First-principles data

## strontium monofluorophosphate (P21/c, no. 14), (001) facet, 10.3 Å film
HSEsol results
E_vac − E_VBM: 7.99 eV

## In4P3Sb (R3m, no. 160), (11-20) facet, 8.5 Å film
r2SCAN meta-GGA results
E_vac − E_VBM: 5.20 eV

## MnCa2Br6 (C2/m, no. 12), free-standing 2D crystal, 2 layers
SCAN results
E_vac − E_VBM: 6.85 eV

## Sr2ZnPBi (P21/m), (010) surface, 4.5 Å film
HSE06 hybrid DFT results
E_vac − E_VBM: 4.33 eV

## FeTi2O5 (Cmcm), (001) surface, 5.0 Å film
r2SCAN meta-GGA results
E_vac − E_VBM: 3.86 eV

## VSe2H, neutral H vacancy in a sheet, 48-atom cell
HISS results
E_vac − E_VBM: 6.61 eV

## boron monoselenide (P-3m1, no. 164), free-standing 2D crystal, 2 layers
LDA+SOC results
remark: doubtful: the cell may not be fully relaxed
E_vac − E_VBM: 5.39 eV

## AlGaSe3, free-standing 2D crystal
DFT-LDA results
E_vac − E_VBM: 6.32 eV

## CsLiTlBi (R3m), (11-20) surface, 4.9 Å film
r2SCAN meta-GGA results
E_vac − E_VBM: 3.47 eV

## RuNiLaBaO6 (I-4, no. 82), (100) facet, 5.5 Å film
DFT (PBEsol) results
E_vac − E_VBM: 4.07 eV

## AuBa2P (R-3m, no. 166), (11-20) facet, 18.5 Å film
mBEEF results
E_vac − E_VBM: 3.39 eV

## MoWS2Te2, free-standing 2D crystal
HISS results
remark: doubtful
E_vac − E_VBM: 4.87 eV